- monoclinic ZrO2 [P21/c], Mg on Zr's site, charge -1, spin 1/2, about C1 symmetry, nucleus: Zr with 7 O at 2.03 to 2.25 Å, 2.2 Å from the atom with the most spin: r²SCAN on HSE06 geometries (remark: this charge is never the stable one) quadrupole coupling eQVzz/h of ⁹¹Zr 14.7 MHz, net spin on the atom (in its Voronoi cell) -0.014 electrons
- HfZrO4 [Pc], C on O's site next to a vacancy of O, polar orthorhombic phase, Hf and Zr in alternate (001) planes, charge +3, spin 1/2, on the O site with 1 Hf and 2 Zr at a mean 2.11 Å and the O site with 2 Hf and 1 Zr at a mean 2.11 Å, about C1 symmetry, nucleus: Zr with 6 O at 2.04 to 2.28 Å and 1 C at 2.27 Å, 2.27 Å from the atom with the most spin: PBEsol on HSE06 geometries quadrupole coupling eQVzz/h of ⁹¹Zr -62.8 MHz, net spin on the atom (in its Voronoi cell) 0.061 electrons
- ZrSiO4 [I41/amd], vacancy of Si, charge -3, spin 1/2, about Cs symmetry, nucleus: Zr with 8 O at 2.06 to 2.27 Å, 2.06 Å from the atom with the most spin: DFT-HSE06 (remark: this charge is never the stable one; the sign means little, as η is near 1) quadrupole coupling eQVzz/h of ⁹¹Zr 26.8 MHz, field-gradient asymmetry η 0.93
- silicon, Zr interstitial defect (Zr_i), charge +1, spin 3/2, about Td symmetry, nucleus: Zr with 10 Si at 2.52 to 2.81 Å, part of the defect and with the most spin: DD-PBE0 on HSE06 geometries (remark: not checked against measurements) quadrupole coupling eQVzz/h of ⁹¹Zr 0.00 MHz